V_O–2F complex near the interface of a-SiO$_2$ on a-InGaZnO$_4$, a-InGaZnO$_4$ side of interface 2, d = 6.3 Å by DFT-r2SCAN (remark: one site in one model; an unsure charge correction; a lower structure may be missing; its depth differs with its charge; not checked against measurements) => binding energy relative to 2 separated F interstitials 5.1 Å deep in amorphous InGaZnO$_4$ (positive for binding), with the Fermi level at the a-InGaZnO$_4$ VBM 1.92 eV, F binding energy, positive when bound, referenced to 2 separate F_i 5.1 Å into a-InGaZnO$_4$, E$_F$ at mid-gap of a-InGaZnO$_4$ 1.92 eV, binding energy (positive if bound) relative to 2 separate atoms of interstitial F 5.1 Å into the amorphous InGaZnO$_4$, Fermi level at the CBM of amorphous InGaZnO$_4$ 1.92 eV